Simulation summary

švenekite (monocalcium arsenate) by PBE => computed lowest direct bandgap 3.840 eV
Ga2SiO5 [Pnnm], -0.5% biaxial strain in the (010) plane by PBE => computed lowest direct bandgap 3.232 eV
rutile titanium(IV) oxide [P4_2/mnm], strained +3% in shear between [100] and [001] by GW (G0W0 from PBE) => computed lowest direct bandgap 3.117 eV; vs measured: unstrained TiO2 (rutile, P42/mnm): smallest direct gap = 3.2 eV
KRbInNaCl6 [F-43m] by r2SCANh => computed lowest direct bandgap 4.613 eV